crystal; method; remark; shortest bond from adsorbate Hf to surface N [Å]; shortest bond from adsorbate Hf to surface Hf [Å]; shortest bond from adsorbate N to surface Hf [Å]; shortest bond from adsorbate C to surface Hf [Å]; longest Hf-N bond length within the adsorbate [Å]; longest C-N bond length within the adsorbate [Å]
Hf(HN(CH3)2)(N(CH3)2)(NH2)Cp adsorbed on Hf/N-terminated HfN(100); rev-vdW-DF2; some starts fell apart, so it may be short-lived; 2.12; 3.06; 2.29; 2.38; 2.56; 1.48